Simulation summary

crystal & symmetry & system & functional & remark & Hall carrier concentration n$_H$ at 295 K (from the magnitude of the mean R$_H$) [×10²² cm⁻³] & Hall mobility per nm of mean free path at 295 K [cm² V⁻¹ s⁻¹] \\
\hline
Al$_2$CuMg & Cmcm & r2SCAN structure, axes a < c < b & r2SCAN + Boltzmann transport with a constant mean free path & this method missed its lab check & 2.05 & 2.51 \\